LDA predicts that MgScGaO4 in No. 160 ((0001) in-plane biaxial strain of -0.8%) (remark: doubtful) has a hole effective mass m_h* harmonically averaged over directions of 1.432 m_0. PBEsol predicts that AgP2 in No. 14 ((001) in-plane biaxial strain of -1%) has a hole effective mass m_h* harmonically averaged over directions of 0.293 m_0, a strain energy E_s of 1.426 meV per atom and a mean in-plane stress σ_∥ (positive = tensile) of -1.240 GPa. r2SCAN gives Pb3Zr2TiO9 in No. 38 ((100) in-plane biaxial strain of -1.5%) a hole effective mass m_h* harmonically averaged over directions of 0.589 m_0, a strain energy E_s of 4.357 meV per atom and a mean in-plane stress σ_∥ (positive = tensile) of -3.513 GPa. LDA predicts that ordered In0.5Ga1.5O3 in No. 8 (at 4.5 gigapascals) (remark: doubtful) has a hole effective mass m_h* harmonically averaged over directions of 0.841 m_0. PBEsol gives Sc2GeSiO7 in No. 8 (+1.6% (001) biaxial strain, out-of-plane dimension fixed) (remark: doubtful) a hole effective mass m_h* harmonically averaged over directions of 2.849 m_0. r2SCAN gives BaPbZr2O6 in No. 123 (remark: doubtful) a hole effective mass m_h* harmonically averaged over directions of 1.552 m_0. vdW-DF2 gives ordered MoS1.5Te0.5 in No. 156 ((0001) in-plane biaxial strain of -4.5%) a hole effective mass m_h* harmonically averaged over directions of 0.882 m_0. AM05 predicts that rock-salt RbI in Fm-3m has a hole effective mass m_h* harmonically averaged over directions of 1.266 m_0.